Within PBEsol on r2SCAN geometries, Ru diffusion via vacancies in OsAl intermetallic (Pm-3m) (Os-substitutional, in a pair with V_Os, rich limits at Δμ_i = 0 or zero vacancy formation energy, whichever is reached first, without other compounds) (remark: the same calculation in r2SCAN missed its lab check; an upper bound; diffusion in real samples may be far faster) is found to have an activation energy of diffusion with equilibrium vacancies (Os-rich) of 4.34 eV and an activation energy of diffusion with equilibrium vacancies (Al-rich) of 3.63 eV. Within optB86b-vdW on r2SCAN geometries, Pt diffusion via vacancies in Pd2Si (palladium silicide) (P-62m) (Pd-substitutional, in a pair with V_Pd, rich limits at Δμ_i = 0 or zero vacancy formation energy, whichever is reached first, without other compounds) (remark: the same calculation in r2SCAN missed its lab check; diffusion in real samples may be far faster) is found to have an activation energy of diffusion with equilibrium vacancies (Pd-rich) of 2.63 eV and an activation energy of diffusion with equilibrium vacancies (Si-rich) of 1.62 eV.